Computed values

wurtzite zinc(II) sulfide in P63mc | MPB, on r²SCAN+rVV10 with the gap of HSE06 | shortest anomalous-dispersion wavelength λ_min of a waveguide: 642 nm
Hf2O6Sn in Pbcn, gap: HSE06 | MPB, on r²SCAN with the gap of HSE06 | shortest anomalous-dispersion wavelength λ_min of a waveguide: 536 nm
Al2LuO6Sc in Ibca | MPB, on r²SCAN with the gap of HSE06 | shortest anomalous-dispersion wavelength λ_min of a waveguide: 547 nm